DFT results

PET-OMat-S (machine-learned potential) run on InGa2PAs2 (P3m1), +2% uniaxial strain along [11-20] (remark: without LO-TO splitting) finished: maximum zone-center phonon frequency (no LO-TO splitting) = 311 cm-1
PBE+D3 run on In2SeS (Pmn21) (remark: doubtful: it includes the strain energy of another functional's geometry) finished: heat of formation = -0.6 eV per atom
r2SCAN+rVV10 run on Ge4SSe3 (Pm) finished: shortest Ge–X distance (X in the first shell) = 2.413 Å, first-shell Ge bond distance (max.) = 2.568 Å
DFT-PBEsol run on Sc5In2N7 (C2/m), -0.75% biaxial strain in the (001) plane (remark: doubtful) finished: reciprocal of the direction-averaged inverse hole effective mass = 0.616 m0
MS2 run on T2-V5B2Si finished: N(E) within ~0.4 eV of EF = 0.443 states/eV per atom
DFT-PBEsol run on wurtzite GaN (P63mc), -1% uniaxial strain along [0001] finished: calculated band gap Eg = 2.0 eV [measured: unstrained GaN (P63mc): band gap 3.36 eV (300 K, direct)]
DFT-PBEsol run on Na4Cl3Br (P4/mmm) finished: reciprocal of the direction-averaged inverse hole effective mass = 0.861 m0
PET-MAD-S 1.6 (machine-learned potential) run on In2Al5As7 (I-4m2) finished: modulus of rigidity (Hill average) = 35.15 GPa, E_VRH = 89.26 GPa, elastic constant C11 = 119.0 GPa, elastic constant C12 = 26.36 GPa, elastic constant C13 = 48.58 GPa, elastic constant C33 = 96.72 GPa
PET-OMat-S (machine-learned potential) run on LiAu2H6 (P321) finished: modulus of rigidity (Hill average) = 25.53 GPa, E_VRH = 65.31 GPa, elastic constant C11 = 78.13 GPa, elastic constant C12 = 35.87 GPa, elastic constant C13 = 29.25 GPa, elastic constant C33 = 99.10 GPa
PET-OMat-S (machine-learned potential) run on RbLi2BaSe4 (I4mm) finished: mean atomic volume = 27 Å³/atom
DFT-PBE run on MnPdPt2 (P4mm), on the lattice of MnPdCo2 finished: N(E) within ~0.2 eV of EF = 1.131 states/eV per atom, spin polarisation of the electronic states near the Fermi level = -4.81 %, maximum local spin moment = 3.314 Bohr magnetons
HSE06@PBE run on SnGeSeTe, sheet, +1.6% uniaxial strain along a shortest lattice vector (remark: doubtful) finished: E_vac − E_CBM = 3.1 eV
PET-MAD-S 1.6 (machine-learned potential) run on PbSn (I-4m2) finished: mean atomic volume = 30 Å³/atom
PET-OMat-S (machine-learned potential) run on Zr3S4 (Cmmm), -1.5% biaxial strain in the (100) plane finished: E_strained − E_unstrained = 4.632 meV per atom, average in-plane stress (σxx + σyy)/2 (tensile > 0) = -2.570 GPa
DFT-PBE run on Ca4ZnO5 (I4/mmm) finished: heat of formation = -2.6 eV per atom
PET-OMat-S (machine-learned potential) run on HfSTe (P-6m2) (remark: doubtful: it includes the strain energy of another functional's geometry) finished: heat of formation = -1.0 eV per atom